According to scalar-relativistic CCSD(T), an isolated neutral Ne–Se atom pair (lowest-lying state found, classical elastic scattering, repulsive part of the interaction, vs. relative kinetic energy) (remark: not checked against measurements) has a momentum-transfer cross section (at 100 eV) of 2.75 Å², a momentum-transfer cross section (at 300 eV) of 1.67 Å², a momentum-transfer cross section (at 1000 eV) of 0.808 Å² and a momentum-transfer cross section (at 3000 eV) of 0.365 Å². At the scalar-relativistic ωB97M-V level, an isolated neutral Mn–Pt atom pair (lowest-lying state found, classical elastic scattering, repulsive part of the interaction, vs. relative kinetic energy) (remark: not checked against measurements) shows a momentum-transfer cross section (at 100 eV) of 4.17 Å², a momentum-transfer cross section (at 300 eV) of 2.71 Å², a momentum-transfer cross section (at 1000 eV) of 1.57 Å² and a momentum-transfer cross section (at 3000 eV) of 0.873 Å². According to scalar-relativistic MP2, an isolated neutral Kr–Ta atom pair (lowest-lying state found, classical elastic scattering, repulsive part of the interaction, vs. relative kinetic energy) (remark: not checked against measurements) has a momentum-transfer cross section (at 100 eV) of 5.08 Å², a momentum-transfer cross section (at 300 eV) of 3.20 Å² and a momentum-transfer cross section (at 1000 eV) of 1.78 Å². According to scalar-relativistic Hartree-Fock, an isolated pair of neutral Ca and Hf atoms (lowest electronic state found, classical scattering by the repulsive part of the potential, by centre-of-mass energy) (remark: not checked against measurements) has a momentum-transfer cross section (at 100 eV) of 4.44 Å², a momentum-transfer cross section (at 300 eV) of 2.67 Å², a momentum-transfer cross section (at 1000 eV) of 1.43 Å² and a momentum-transfer cross section (at 3000 eV) of 0.746 Å². According to scalar-relativistic r2SCAN, an isolated neutral Y–Cd atom pair (lowest-lying state found, classical elastic scattering, repulsive part of the interaction, vs. relative kinetic energy) (remark: not checked against measurements) has a momentum-transfer cross section (at 100 eV) of 5.06 Å², a momentum-transfer cross section (at 300 eV) of 3.17 Å², a momentum-transfer cross section (at 1000 eV) of 1.80 Å² and a momentum-transfer cross section (at 3000 eV) of 0.955 Å². At the scalar-relativistic Hartree-Fock level, an isolated pair of neutral O and Os atoms (lowest electronic state found, classical scattering by the repulsive part of the potential, by centre-of-mass energy) (remark: not checked against measurements) shows a momentum-transfer cross section (at 100 eV) of 2.74 Å², a momentum-transfer cross section (at 300 eV) of 1.74 Å², a momentum-transfer cross section (at 1000 eV) of 0.933 Å² and a momentum-transfer cross section (at 3000 eV) of 0.455 Å². According to scalar-relativistic ωB97M-V, an isolated neutral Mo–Sn atom pair (lowest-lying state found, classical elastic scattering, repulsive part of the interaction, vs. relative kinetic energy) (remark: not checked against measurements) has a momentum-transfer cross section (at 100 eV) of 5.35 Å², a momentum-transfer cross section (at 300 eV) of 3.35 Å², a momentum-transfer cross section (at 1000 eV) of 1.87 Å² and a momentum-transfer cross section (at 3000 eV) of 1.02 Å². According to scalar-relativistic LDA, an isolated neutral Ni–Ag atom pair (lowest-lying state found, classical elastic scattering, repulsive part of the interaction, vs. relative kinetic energy) (remark: not checked against measurements) has a momentum-transfer cross section (at 100 eV) of 4.09 Å², a momentum-transfer cross section (at 300 eV) of 2.58 Å², a momentum-transfer cross section (at 1000 eV) of 1.42 Å² and a momentum-transfer cross section (at 3000 eV) of 0.774 Å². At the scalar-relativistic CCSD(T) level, an isolated neutral K–La atom pair (lowest-lying state found, classical elastic scattering, repulsive part of the interaction, vs. relative kinetic energy) (remark: not checked against measurements) shows a momentum-transfer cross section (at 100 eV) of 5.06 Å², a momentum-transfer cross section (at 300 eV) of 2.96 Å² and a momentum-transfer cross section (at 1000 eV) of 1.46 Å². According to scalar-relativistic MP2, an isolated neutral Cr–Bi atom pair (lowest-lying state found, classical elastic scattering, repulsive part of the interaction, vs. relative kinetic energy) (remark: not checked against measurements; less sure, as one determinant describes the pair poorly) has a momentum-transfer cross section (at 100 eV) of 5.00 Å², a momentum-transfer cross section (at 300 eV) of 3.09 Å², a momentum-transfer cross section (at 1000 eV) of 1.67 Å² and a momentum-transfer cross section (at 3000 eV) of 0.903 Å². According to scalar-relativistic LDA, an isolated neutral K–Tc atom pair (lowest-lying state found, classical elastic scattering, repulsive part of the interaction, vs. relative kinetic energy) (remark: not checked against measurements) has a momentum-transfer cross section (at 100 eV) of 3.89 Å², a momentum-transfer cross section (at 300 eV) of 2.40 Å², a momentum-transfer cross section (at 1000 eV) of 1.28 Å² and a momentum-transfer cross section (at 3000 eV) of 0.628 Å². At the scalar-relativistic r2SCAN level, an isolated neutral Cu–Hf atom pair (lowest-lying state found, classical elastic scattering, repulsive part of the interaction, vs. relative kinetic energy) (remark: not checked against measurements) shows a momentum-transfer cross section (at 100 eV) of 4.09 Å², a momentum-transfer cross section (at 300 eV) of 2.67 Å², a momentum-transfer cross section (at 1000 eV) of 1.56 Å² and a momentum-transfer cross section (at 3000 eV) of 0.881 Å².